gallium selenide (Ga10Se13) [R3] by r2SCAN+rVV10 => compression modulus 29 GPa